- Pt3AgCu4 (P2/m, #10): PBEsol average of the 12 shortest interatomic distances from the Pt site 2.693 Å
- PtFeP2 (P21/m, #11): PBEsol average of the 12 shortest interatomic distances from the Pt site 2.755 Å
- Fe2Co7Pt3 (Cm, #8): PBEsol average of the 12 shortest interatomic distances from the Pt site 2.624 Å
- Pt7Li3 (C2/m, #12): PBEsol average of the 12 shortest interatomic distances from the Pt site 2.704 Å
- PtAu5 (P2/m, #10): PBEsol average of the 12 shortest interatomic distances from the Pt site 2.871 Å
- Pt3Ag2Cu2 (C2/m): PBEsol average of the 12 shortest interatomic distances from the Pt site 2.741 Å